Cd1 O4 Sn3 [Amm2] by PBE+D3(BJ) => average volume per atom 17.2 Å3/atom
WMoN2 [P3m1], (11-20) surface, 7.3 Å film by PBE => vacuum work function 4.21 eV
Cd1 Mg3 O4 [Amm2] by PBE0@PBE => calculated band gap 3.98 eV
Li7 Pb2 [Cmmm], neutral lithium-site vacancy (site 1 of 6), 36-atom simulation cell, Pb-rich chemical potentials by MACE-MPA-0 (machine-learned potential) => formation energy E_f 0.29 eV
cubic antiperovskite lithium oxychloride by LDA (VWN) => calculated widest gap in the density of states around EF 4.655 eV, calculated HOMO-LUMO energy gap ΔEHL 4.655 eV
Ca2 Li1 Mg1 [Fm-3m], (1 1 0) surface plane, 5.6 Å thick film by PBE => average distance from each atom to its closest neighbor 3.263 Å, height difference between the highest and lowest nuclei in the film 2.719 Å, smallest interatomic separation 3.255 Å
Li1 Na1 Nb1 O6 Sb1 [R3], titanium at the antimony position, 1 out of 4 by PBE (remark: doubtful) => total magnetic moment per cell 0.438 μ_B, largest on-site spin moment 0.033 μ_B
Mo3 N4 Ti1 [P6_3/mmc], neutral antisite molybdenum on the titanium sublattice, calculated in a cell of 32 atoms by LDA => density of states N(E) averaged over approximately EF ± 0.4 eV 0.454 states/eV per atom
Mo1 Nb1 S2 Se2 [P-6m2], neutral niobium-site vacancy, calculated in a cell of 24 atoms by LDA => density of states N(E) averaged over approximately EF ± 0.4 eV 0.349 states/eV per atom
Nb1 O4 Ru1 [Cmmm], (1 0 0) surface plane, 9.7 Å thick film by PBEsol => average distance from each atom to its closest neighbor 1.943 Å, height difference between the highest and lowest nuclei in the film 8.895 Å, smallest interatomic separation 1.835 Å
Al3 Cu1 Hf2 [R-3m], lead at the aluminum position, 1 out of 12 by PBE => substitutional energy 1.84 eV
Mg3CdZn2O6 [P3m1], Ni substituting for Zn (site 1 of 2), 1 in 6 by LAK (remark: doubtful: the moment doesn't fit the electron count, so bands are partly filled on this k-mesh) => total magnetic moment per cell 2.125 μ_B, largest on-site spin moment 1.684 μ_B